Simulation summary

Calculations on Ti2MoAl2 in C2/m with DFT-r2SCAN yield a mean density of states in a window of roughly ±0.2 eV centred on EF of 0.655 states/eV per atom, a ħω_p (directional average) of 3.268 eV and a direction-averaged ρλ of 15.73 10⁻¹⁶ Ω m².
Calculations on RuCu3 in P-6m2 with vdW-DF-C09 yield a mean density of states in a window of roughly ±0.2 eV centred on EF of 0.758 states/eV per atom.
With DFT-PBEsol, we obtain for Ta3InC in Cmcm a mean density of states in a window of roughly ±0.2 eV centred on EF of 0.464 states/eV per atom.
With MS-PBEl, we obtain for CaAg2Sn3 in P6/mmm a mean density of states in a window of roughly ±0.2 eV centred on EF of 0.395 states/eV per atom.
With DFT (LDA), we obtain for Hf2SiC in P6_3/mmc a mean density of states in a window of roughly ±0.2 eV centred on EF of 0.308 states/eV per atom.
With DFT-r2SCAN, we obtain for Ba2CrTeO6 in Fm-3m a mean density of states in a window of roughly ±0.2 eV centred on EF of 0.116 states/eV per atom and a maximum local spin moment of 2.865 μ_B.
Calculations on HfNbSi2C4 in P3m1 (-2.25% biaxial strain in the (0001) plane, other dimensions held) with MS2 yield a mean density of states in a window of roughly ±0.2 eV centred on EF of 0.378 states/eV per atom.
With rev-vdW-DF2, we obtain for BaPdInAl2 in I4mm a mean density of states in a window of roughly ±0.2 eV centred on EF of 0.529 states/eV per atom.
With SOGGA11, we obtain for VMo3N4 in P-6m2 a mean density of states in a window of roughly ±0.2 eV centred on EF of 0.369 states/eV per atom.
With DFT-HSE06, we obtain for MgScPt2Ga2 in P-3m1 a mean density of states in a window of roughly ±0.2 eV centred on EF of 0.369 states/eV per atom.
With r2SCAN+SOC, we obtain for CaIrSn in P4/nmm (+3% biaxial strain in the (001) plane) a mean density of states in a window of roughly ±0.2 eV centred on EF of 0.568 states/eV per atom, an energy relative to the unstrained structure of 19.89 meV/atom and a mean in-plane stress σ∥ (positive = tensile) of 4.392 GPa.
With DFT-PBEsol, we obtain for TiMo2CN2 in P3m1 a mean density of states in a window of roughly ±0.2 eV centred on EF of 0.391 states/eV per atom, a spin polarisation of the electronic states near the Fermi level of -5.42 %, an isotropic shear modulus μ (Hill approximation) of 208.8 GPa, a VRH Young's modulus of 518.3 GPa, a stiffness matrix element C11 of 596.2 GPa and a stiffness matrix element C12 of 223.5 GPa.
Calculations on SrRhGa in P4/nmm (+0.75% biaxial strain in the (001) plane) with DFT-PBEsol yield a mean density of states in a window of roughly ±0.2 eV centred on EF of 0.294 states/eV per atom, an energy relative to the unstrained structure of 1.002 meV/atom and a mean in-plane stress σ∥ (positive = tensile) of 0.940 GPa.
With OFR2, we obtain for AgCu2Br4 in I-4 (on the lattice of AgCu2I4) a mean density of states in a window of roughly ±0.2 eV centred on EF of 1.193 states/eV per atom.
Calculations on YPdP in P63/mmc (+1% biaxial strain in the (0001) plane) with r2SCAN+rVV10 yield a mean density of states in a window of roughly ±0.2 eV centred on EF of 0.312 states/eV per atom, an energy relative to the unstrained structure of 2.713 meV/atom and a mean in-plane stress σ∥ (positive = tensile) of 2.443 GPa.
Calculations on WMoIrPt in Pmmm with DFT-PBEsol yield a mean density of states in a window of roughly ±0.2 eV centred on EF of 0.604 states/eV per atom, an avg. Fermi velocity vF of 4.863 10⁵ m/s, an isotropic shear modulus μ (Hill approximation) of 193.3 GPa, a VRH Young's modulus of 487.0 GPa, a VRH Poisson's ratio of 0.260 and a polycrystalline P-wave velocity of 5.640 km/s.
Calculations on Ti2Ru3PtAl2 in I-4m2 with DFT (LDA) yield a mean density of states in a window of roughly ±0.2 eV centred on EF of 0.087 states/eV per atom.
With r2SCAN+D3(BJ), we obtain for Zr3Cu4Ga2 in P-62m a mean density of states in a window of roughly ±0.2 eV centred on EF of 0.533 states/eV per atom.
Calculations on Cu7Ge in Fm-3m (+1.5% shear strain between [110] and [001]) with AM05 yield a mean density of states in a window of roughly ±0.2 eV centred on EF of 0.264 states/eV per atom, an energy relative to the unstrained structure of 0.962 meV/atom and a τ_shear of 1.680 GPa.
With DFT-HSE06, we obtain for HfMo3Ga2C2 in P3m1 a mean density of states in a window of roughly ±0.2 eV centred on EF of 0.330 states/eV per atom.
Calculations on Ba4PtP in P2/m (+1% biaxial strain in the (010) plane) with DFT-r2SCAN yield a mean density of states in a window of roughly ±0.2 eV centred on EF of 0.628 states/eV per atom.
Calculations on rock-salt InSe in Fm-3m (+2.25% biaxial strain in the (001) plane, other dimensions held) with DFT-r2SCAN yield a mean density of states in a window of roughly ±0.2 eV centred on EF of 0.487 states/eV per atom, an avg. Fermi velocity vF of 8.256 10⁵ m/s, an energy relative to the unstrained structure of 9.309 meV/atom and a mean in-plane stress σ∥ (positive = tensile) of 2.348 GPa.
With DFT-r2SCAN, we obtain for ZnNiP in F-43m a mean density of states in a window of roughly ±0.2 eV centred on EF of 0.513 states/eV per atom, an avg. Fermi velocity vF of 5.800 10⁵ m/s, a ħω_p (directional average) of 5.923 eV and a direction-averaged ρλ of 8.505 10⁻¹⁶ Ω m².
With DFT-r2SCAN, we obtain for AlBNP in Pmm2 (-1.2% uniaxial strain along [001]) a mean density of states in a window of roughly ±0.2 eV centred on EF of 0.148 states/eV per atom, a ħω_p (directional average) of 5.679 eV, a direction-averaged ρλ of 15.31 10⁻¹⁶ Ω m², an energy relative to the unstrained structure of 1.096 meV/atom, a tension-positive uniaxial stress of -2.513 GPa and an avg. Fermi velocity vF of 8.943 10⁵ m/s.